DFT (r2SCAN) gives HfCuNaSe₃ [No. 11] an E_f of -1.23 eV/atom.
DFT (r2SCAN) gives the (1 1 0) surface of pentavanadium octasulfide [No. 12] a r2SCAN molecular adsorption energy of H₂O of -0.66 eV.
r2SCAN+U+rVV10 gives ordered W₀.₅Mo₀.₅O₃ [No. 2] an E_f of -2.03 eV/atom.
r2SCAN+U predicts that MoNi₂O₆ [No. 60] has a V/N of 10.1 Å³ per atom.
DFT (r2SCAN) gives CrGaSiO₅ [No. 62] a wavenumber of the lowest optical phonon at the Γ point of 98 cm-1.
DFT (r2SCAN) predicts that Ni₁₅O₁₆ [No. 166] has an elongation of the equilibrium morphology of 1, a Wulff shape flatness of 1, a surface energy weighted by Wulff facet area fractions of 1.02 J m-2 and a nanoparticle formation energy (size 5 nm) of -1.046 eV/atom.
DFT (r2SCAN) gives Cu₂₃Ca₆ [No. 225] a crystal density of 6.34 g/cc, a ΔE vs. competing phases of 43 meV per atom, an atomisation energy per atom of 3.59 eV/atom and a density of states at the Fermi energy of 0.36 per eV per atom.
the study of a defect (r2SCAN+rVV10, against HSE06's band edges) gives a hydrogen interstitial defect in beta-trimagnesium diarsenide a defect formation energy for a midgap Fermi level, minimized over the allowed atomic chemical potentials of 1.73 eV.
DFT (r2SCAN) gives the (0001) surface of Rh₅Ge₃ [No. 164] (remark: on (0001), next to Rh) a r2SCAN energy of CH₄ fragments coadsorbed on neighboring sites of 0.41 eV.
DFT (r2SCAN) predicts that YBi2Mn3O11 [Pn-3] has a highest magnetic moment on any atom of 2.42 μB, a net magnetization of 0.50 T, an abs(P(E_F)) of 100 % and an energy of the lowest non-ferromagnetic order relative to the ferromagnetic state of 31 meV per magnetic atom.
hybrid DFT (HSE06) predicts that MgRbBO₃ [No. 12] has a computed minimum direct band gap of 4.90 eV.
DFT (r2SCAN) predicts that antifluorite dimagnesium germanide [No. 225] has a crystal density of 3.12 g/cc and an atomisation energy per atom of 2.79 eV/atom. In experiments on it, the density is 3.08 g/cm³ (antifluorite).
DFT (r2SCAN) predicts that the (211) surface of Ta2C3 [I-43d] (remark: perhaps lowered by a distortion) has a surface formation energy of 1.05 J m-2.
hybrid DFT (HSE06) gives ZnBeTe2 [I-42d] a computed energy band gap of 2.81 eV.
DFT (r2SCAN) predicts that the (1 1 0) surface of Co₁₆Ta₆Si₇ G phase has a surface formation energy of 2.64 J m-2.
r2SCAN+rVV10 predicts that La3BiN [Cmcm] has a computed energy band gap of 0.00 eV.
DFT (r2SCAN) gives Cu₆NiCo₈ [No. 156] an E_f of 0.02 eV/atom.
DFT (r2SCAN) predicts that RbNaCaLu4O8 [P2/c] has an E_f of -3.29 eV/atom.
r2SCAN+rVV10 gives PtSrO₃ [No. 62] (elements: metals) a lowest formation energy of an A_B + B_A antisite defect pair of 3.44 eV.
DFT (r2SCAN) gives BaLaCuH4O [Ama2] a V/N of 14.8 Å³ per atom.
r2SCAN+rVV10 predicts that WHgSe₂ [No. 194] has a computed minimum direct band gap of 0.90 eV.
DFT-PBEsol predicts that GaNi₂Si [No. 11] has an incompressibility of 160 GPa.
r2SCAN+rVV10 predicts that CsIn3Br6 [Pnnm] has a V/N of 35.5 Å³ per atom.
PBE0 predicts that Cs₃VMo₂S₆O₂₄ [No. 147] (remark: the magnetic order is undecided) has a magnetization M of 0.22 μB/atom.
hybrid DFT (HSE06) predicts that Sr2CaTeO6 [P21/c] has a magnetization M of 0.00 μB/atom.
DFT (r2SCAN) gives InIrCo₂Sc₁₂Si₂ [No. 71] a V/N of 20.2 Å³ per atom.
DD-RSH-CAM with spin-orbit coupling predicts that LuSeCl [No. 59] has a computed DD-RSH-CAM minimum direct gap minus fundamental gap of 0.09 eV.
DFT (r2SCAN) predicts that Hf₂Ga₄Sc₃NaN₁₀ [No. 156] has a magnetization M of 0.00 μB/atom.
learned potential, on a structure that it relaxed and DFT didn't gives the (0 0 1) surface of CuZrGe₂ [No. 129] (slab: large) a hydrogen adsorption energy predicted by a machine-learning interatomic potential on a structure optimised by the potential rather than by DFT of -0.43 eV, an E_ads of OH (MLIP energy and geometry, no DFT relaxation) of -1.72 eV and an E_ads(H) − E_ads(OH) (ML potential energies and geometry, not DFT-relaxed) of 1.29 eV.
DFT (r2SCAN) gives the (1 1 0) surface of Au₆HfY [No. 99] a surface formation energy of 0.96 J m-2.
DFT (r2SCAN) gives Be2Ge2SbAs3 [C2] a shear modulus G of 53 GPa and a Young's modulus of elasticity of 127 GPa.
DFT-PBEsol predicts that VTiB₃ [No. 63] has an E_f of -1.02 eV/atom.